DFT results

## Pt<sub>4</sub>Sn<sub>12</sub>Bi (space group No. 204)
DFT-r2SCAN results
V<sub>zz</sub>(Pt): 5.00 ×10²¹ V/m²
asymmetry parameter of the electric field gradient at Pt: 0.00

## aluminate sodalite Ca<sub>4</sub>Al<sub>6</sub>O<sub>12</sub>S, calculated at 600 K
DFT-r2SCAN results
phonon frequency at which cumulative κ<sub>lat</sub> reaches 50% of the total: 55 1/cm

## delafossite AuAlO<sub>2</sub> (space group No. 166)
DFT-r2SCAN results
V<sub>zz</sub>(Au): -12.8 ×10²¹ V/m²
asymmetry parameter of the electric field gradient at Au: 0.00
abs(C<sub>Q</sub>) for Au: 169 MHz
highest pure quadrupole resonance frequency of gold: 84.6 MHz

## Hf<sub>4</sub>AuGaN<sub>2</sub> (space group No. 187)
DFT-r2SCAN results
V<sub>zz</sub>(Au): -53.4 ×10²¹ V/m²
asymmetry parameter of the electric field gradient at Au: 0.00
abs(C<sub>Q</sub>) for Au: 706 MHz
highest pure quadrupole resonance frequency of gold: 353 MHz

## Sc<sub>2</sub>(CN<sub>2</sub>)<sub>3</sub> (space group No. 167), calculated at 600 K
DFT-r2SCAN results
percent of heat-carrying phonon scattering due to four-phonon processes: 14
percentage contribution of tunneling to thermal conductivity: 14

## GdCoOsSi<sub>2</sub> (space group No. 119)
DFT-r2SCAN results
V<sub>zz</sub>(Os): 4.88 ×10²¹ V/m²
asymmetry parameter of the electric field gradient at Os: 0.01
abs(C<sub>Q</sub>) for Os: 101 MHz
highest pure quadrupole resonance frequency of osmium: 50.7 MHz

## I-42d SiO2(100) on Fm-3m SrO(100)
r²SCAN+rVV10 results
interfacial work of separation: 0.78 J/m2
interface dipole: 1.83 eV

## KGaP₄O₁₂ (space group #12), at 300 K
DFT-r2SCAN results
median velocity of phonons carrying heat along the best-conducting direction: 2.2 km s⁻¹
median phonon lifetime (heat-carrying modes, κ<sub>max</sub> direction): 2.6 ps

## PtIn<sub>6</sub>Ge<sub>2</sub>O<sub>9</sub> (space group No. 225), Ge self-interstitial (Ge<sub>i</sub>), defect formation energy minimized over growth conditions
r²SCAN with HSE06 band edges results
formation energy (charge +4, Fermi level at VBM): 0.08 eV
formation energy (charge +3, Fermi level at VBM): 1.20 eV

## non-crystalline antimony-tellurium-selenium-sulfur (18 at.% Sb, 19 at.% Te, 27 at.% Se and 36 at.% S)
r²SCAN+rVV10 results
mean number of nearest neighbours: 2.205
formation energy E<sub>f</sub>: -0.027 eV/atom

## Sr2PtInO6 (space group Fm-3m)
DFT-r2SCAN results
Curie temperature: 67 K
magnetic transition temperature (MFA): 123 K
T<sub>CW</sub>: 123 K
spin-wave bandwidth: 112 meV

## monoclinic WO3 (space group P21/c), Sb on W's site, site 4e at 0.03 0.03 0.28, in the growth that favours it most
r²SCAN with HSE06 band edges results
formation energy (charge 0, Fermi level at VBM): 2.17 eV
formation energy (charge -1, Fermi level at VBM): 3.08 eV

## Mn4Fe2SnSi (space group P-4m2)
r²SCAN+SOC results
MCA constant: 0.39 MJ/m³
magneto-crystalline anisotropy energy E<sub>MCA</sub>: 0.045 meV per magnetic atom

## ZrTiO<sub>4</sub> (space group No. 13), vacant Zr site (Va<sub>Zr</sub>)
r²SCAN with HSE06 band edges results
(4+/3+) CTL above the VBM: 0.87 eV

## NaAuSn (space group Pnma), 197Au Mössbauer spectrum
DFT-r2SCAN results
Au quadrupole splitting: 1.97 mm/s
V<sub>zz</sub>(Au): 18.5 ×10²¹ V/m²
asymmetry parameter of the electric field gradient at Au: 0.19

## PtCu<sub>2</sub>Au<sub>8</sub> (space group No. 12)
DFT-r2SCAN results
V<sub>zz</sub>(Pt): 2.14 ×10²¹ V/m²
asymmetry parameter of the electric field gradient at Pt: 0.78